At the GGA-PBE level, an atomically thin sheet of Al6Se5S shows an ionization energy of 5.95 eV.